Calculated properties

Formula; Space group; Case; Theory; Remark; Result
FePt2Hg; P4/mmm; -; optB88-vdW; -; atomic volume 16.2 Å^3/atom
PbZn3Se2Te2; Amm2; -; PBEsol; -; heat of formation -0.40 eV atom⁻¹
ordered K0.5Li0.5BO2; I-4; -; SevenNet-0 (machine-learned potential); -; highest Γ-point phonon frequency of the simulation cell 963.3 1/cm
Rh2PtIn; P4/mmm; -; PET-OMat-S (machine-learned potential); without LO-TO splitting; ω_max(Γ) 208 1/cm
Pb3SiO8; Cmmm; -; HSE06; -; calculated minimum direct energy gap 0.350 eV
Tl2PtBr5Cl; I4mm; -; evGW0@r²SCAN; -; calculated E_g 3.17 eV
Ba2CuO2F; R-3m; -; r2SCAN; -; average electron effective mass 1.16 m_e
Ga6PAs3Sb2; P-4m2; -; r2SCAN; -; atomic volume 24.2 Å^3/atom
RbLiZrF6; P312; -; LDA; without LO-TO splitting; ω_max(Γ) 586 1/cm
LaCu2In3; P6/mmm; -; HSEsol; -; atomic volume 20.8 Å^3/atom
NbTiRuC; P-6m2; -; HSE06; -; calculated E_g 0.00 eV
CaMgBiH; P4/nmm; -; HSE06; -; calculated E_g 0.55 eV
HfZr2TiN4; Cmmm; -; MACE-MPA-0 (machine-learned potential); -; heat of formation -1.73 eV atom⁻¹
SrCa2SiCl2; Immm; on the lattice of SrPb2SiCl2; r2SCAN; -; calculated minimum direct energy gap 0.205 eV
TiRhCo2; I4/mmm; at 4.5 GPa; r2SCAN; -; "unit cell dimension a 3.628 Å; c-axis length 7.248 Å; mass density 9.352 g/cm³; average distance from each atom to its closest neighbor 2.564 Å; Co-site bond length averaged over the 12 nearest neighbours 2.564 Å"
Mg2CdHgZn2Te6; P2; -; TPSSh; -; calculated E_g 0.99 eV